First-principles data

Within r2SCAN+rVV10, Mg2CoCuSb2 [P-4m2] is found to have a maximum atomic magnetic moment μ_max of 0.95 μB, a J_s of 0.00 T, a spin polarization ratio at the Fermi energy (absolute value) of 0.00 % and a magnetic energy difference ΔE = E_other − E_FM (lowest-energy other order) of -17 meV per magnetic atom.